{"formula": "ZrS2", "case": "sheet, +2% uniaxial strain along a shortest lattice vector", "xc": "LDA", "electron affinity [eV]": 5.50}